{"formula": "CGeSi4", "sg": "No. 44", "xc": "LDA", "average DOS within approximately ±0.2 eV of the Fermi level [states/eV per atom]": 0.074}
{"formula": "CoAu2CuSn2", "sg": "No. 71", "case": "+0.75% [100] uniaxial strain", "xc": "AM05", "remark": "not the ground state", "average DOS within approximately ±0.2 eV of the Fermi level [states/eV per atom]": 0.656, "near-E_F spin polarization [%]": -35.05, "largest local magnetic moment (spin contribution) [μ_B]": 0.878}
{"formula": "SnGe3", "sg": "No. 160", "xc": "r2SCAN", "average DOS within approximately ±0.2 eV of the Fermi level [states/eV per atom]": 0.035}
{"formula": "HfRhNiCu", "sg": "No. 47", "case": "under biaxial strain of +1.6% in the (001) plane, other dimensions fixed", "xc": "r²SCAN+rVV10", "average DOS within approximately ±0.2 eV of the Fermi level [states/eV per atom]": 0.257, "average band velocity magnitude at E_F [10⁵ m/s]": 3.233, "energy relative to the unstrained structure [meV/atom]": 9.835, "average in-plane stress (tensile positive) [GPa]": 6.929}
{"formula": "L21 HfRh2Al", "xc": "r2SCAN", "average DOS within approximately ±0.2 eV of the Fermi level [states/eV per atom]": 0.740, "average band velocity magnitude at E_F [10⁵ m/s]": 3.635}
{"formula": "Sr4La2AlInO2", "sg": "No. 139", "xc": "PBEsol", "average DOS within approximately ±0.2 eV of the Fermi level [states/eV per atom]": 0.435, "G_H [GPa]": 36.39, "polycrystalline Young's modulus (Hill) [GPa]": 88.72, "C11 [GPa]": 93.92, "C12 [GPa]": 25.70, "C13 [GPa]": 32.81}
{"formula": "TaAs2", "sg": "P6422", "xc": "PBEsol", "average DOS within approximately ±0.2 eV of the Fermi level [states/eV per atom]": 0.537, "G_H [GPa]": 56.34, "polycrystalline Young's modulus (Hill) [GPa]": 151.2, "C11 [GPa]": 284.2, "C12 [GPa]": 75.14, "C13 [GPa]": 130.9}
{"formula": "MoN", "sg": "No. 194", "case": "P = 4.5 GPa", "xc": "HSE06", "average DOS within approximately ±0.2 eV of the Fermi level [states/eV per atom]": 0.272}
{"formula": "VMo7", "sg": "No. 123", "xc": "HSE06", "average DOS within approximately ±0.2 eV of the Fermi level [states/eV per atom]": 0.497, "G_H [GPa]": 131.6, "polycrystalline Young's modulus (Hill) [GPa]": 341.5, "C11 [GPa]": 441.0, "C12 [GPa]": 232.3, "C13 [GPa]": 165.3}
{"formula": "TiAuZn2", "sg": "No. 123", "xc": "r2SCAN", "average DOS within approximately ±0.2 eV of the Fermi level [states/eV per atom]": 0.871, "average band velocity magnitude at E_F [10⁵ m/s]": 3.806}
{"formula": "Pt2Al", "sg": "No. 225", "xc": "MS2", "average DOS within approximately ±0.2 eV of the Fermi level [states/eV per atom]": 0.321, "average band velocity magnitude at E_F [10⁵ m/s]": 9.631}
{"formula": "Sr2RuGa", "sg": "R3m", "case": "-1.5% biaxial strain in the (0001) plane", "xc": "M06-SX", "average DOS within approximately ±0.2 eV of the Fermi level [states/eV per atom]": 0.701, "average band velocity magnitude at E_F [10⁵ m/s]": 4.313}